First-principles data

oxygen vacancy with incorporated sulfur near the interface between amorphous Al2O3 and the amorphous InGa3Zn2O8 beneath it, at a depth of 0.7 Å in amorphous Al2O3 from interface 1
functional: TASK
remark: one site in one model; a metastable level in HSE06; the passivant doesn't stay bonded at the defect; includes a wider rearrangement of the stack; an unsure charge correction; its depth differs with its charge; the same calculation in HSE06 missed its lab check
transition level above valence band of amorphous InGa3Zn2O8 (+6/+5): 2.06 eV
transition level above valence band of amorphous InGa3Zn2O8 (+5/+4): 0.47 eV